1. C-substituted BP (F-43m, B-site dopant fraction 6.25%, dopant concentration 2.7×10²¹ cm⁻³), periodically doped with neutral impurities, r2SCAN cell parameters from before doping: r2SCAN (remark: not checked against measurements) mean linear eigenstrain of the cell -0.416 %, solute lattice expansion coefficient (linear strain per solute number density) -1.55 Å3, calculated shift in band-gap energy when only the dopants' lattice strain is included -0.017 eV
2. 2H-MoTe2:W (P63/mmc, [W] = 5.4×10²⁰ cm⁻³, 4.17% of Mo sites), layered bulk, ordered array of neutral dopants, undoped r2SCAN+rVV10 cell: r2SCAN+rVV10 (remark: not checked against measurements) mean linear eigenstrain of the cell 0.000 %, stress-free strain along c -0.002 %, strain normal to the c axis if the cell were allowed to relax 0.001 %, solute lattice expansion coefficient (linear strain per solute number density) 0.00 Å3, calculated shift in band-gap energy when only the dopants' lattice strain is included 0.000 eV
3. GaSb:Zn (F-43m, N_Zn = 5.5×10²⁰ cm⁻³, 3.12% of Ga sites), ordered array of charge-neutral dopants, undoped lattice constants from r2SCAN+rVV10: r2SCAN mean linear eigenstrain of the cell -0.062 %, solute lattice expansion coefficient (linear strain per solute number density) -1.12 Å3
4. InP:Al (F-43m, N_Al = 6.1×10²⁰ cm⁻³, 3.12% of In sites), ordered array of charge-neutral dopants, undoped lattice constants from r2SCAN+rVV10: r2SCAN (remark: not checked against measurements) mean linear eigenstrain of the cell -0.242 %, solute lattice expansion coefficient (linear strain per solute number density) -3.95 Å3, calculated shift in band-gap energy when only the dopants' lattice strain is included 0.042 eV